{"compound": "LiSiB6", "space_group": "Imma, No. 74", "method": "HSE06 hybrid DFT", "calculated bandgap [eV]": 2.14}